First-principles data

1. HZO [Pc], Al_Zr–Hᵢ complex, total spin moment of 1 μB in the -1 charge state and 0 μB in the -2 charge state, with a metastable structure in the -2 charge state: DFT-HSE06 (remark: one charge is never the lowest (negative U); the host also self-traps holes; such energies were too low in their lab check) classical (Franck-Condon) emission energy for radiative hole capture at charge -2 4.56 eV
2. zinc-blende CdTe [F-43m], Os on Cd's site, net spin 2 μB at charge 0 and 3 μB at charge -1: DD-r2SCAN (remark: the spin is unsure; a lower electronic state was found; such values missed their lab check) vertical luminescence energy for conduction-band electron capture, initial defect charge 0 0.16 eV, vertical excitation energy from the defect level to the CBM, initial charge state -1 0.58 eV, classical (Franck-Condon) emission energy for radiative hole capture at charge -1 1.21 eV, vertical optical ionization energy, hole to the valence band, initial charge state 0 1.64 eV
3. low quartz (silica), Mg_Si–P_Si complex, total magnetic moment 1 μB for q = 0 and 0 μB for q = -1: DD-r2SCAN (remark: such values missed their lab check) vertical luminescence energy for conduction-band electron capture, initial defect charge 0 4.82 eV, vertical excitation energy from the defect level to the CBM, initial charge state -1 8.07 eV, classical (Franck-Condon) emission energy for radiative hole capture at charge -1 2.51 eV, vertical optical ionization energy, hole to the valence band, initial charge state 0 5.76 eV
4. w-aluminum nitride, P_N, total spin moment of 0 μB in the +2 charge state and 1 μB in the +1 charge state, with a metastable structure in the +2 charge state: DD-r2SCAN (remark: a lower electronic state was found; such values missed their lab check) vertical luminescence energy for conduction-band electron capture, initial defect charge +2 2.43 eV, vertical optical ionization energy, hole to the valence band, initial charge state +2 4.22 eV
5. rutile titanium dioxide [P4₂/mnm], Au_Ti, magnetic moment 1 μB in charge state 0 and 0 μB in charge state -1, metastable configuration in charge states 0 and -1: HISS (remark: one charge is never the lowest (negative U); depends on the cell's size; the host also self-traps holes; a lower state was found; such values missed their lab check) classical (Franck-Condon) emission energy for radiative hole capture at charge -1 1.11 eV, vertical optical ionization energy, hole to the valence band, initial charge state 0 3.12 eV
6. 4H-silicon carbide, F_C–V_C complex, both defects at cubic (k) sites of the C sublattice, net magnetic moment 0 μB at q = +3 and 1 μB at q = +2, not the lowest-energy form but a metastable one at q = +3: DD-r2SCAN (remark: such values missed their lab check) vertical luminescence energy for conduction-band electron capture, initial defect charge +3 1.90 eV, vertical excitation energy from the defect level to the CBM, initial charge state +2 3.05 eV, classical (Franck-Condon) emission energy for radiative hole capture at charge +2 0.46 eV, vertical optical ionization energy, hole to the valence band, initial charge state +3 1.60 eV
7. sinoite (disilicon dinitride oxide), Cu_Si, total magnetic moment 4 μB for q = +1 and 3 μB for q = 0: DFT-HSE06 (remark: such energies were too low in their lab check) vertical luminescence energy for conduction-band electron capture, initial defect charge +1 5.31 eV, vertical optical ionization energy, hole to the valence band, initial charge state +1 1.28 eV
8. wurtzite gallium nitride [P6₃mc], Fe_Ga–Ge_Ga complex, total magnetic moment 5 μB for q = +1 and 4 μB for q = 0: HISS (remark: such values missed their lab check) vertical luminescence energy for conduction-band electron capture, initial defect charge +1 1.22 eV, vertical excitation energy from the defect level to the CBM, initial charge state 0 2.45 eV, classical (Franck-Condon) emission energy for radiative hole capture at charge 0 1.61 eV, vertical optical ionization energy, hole to the valence band, initial charge state +1 2.84 eV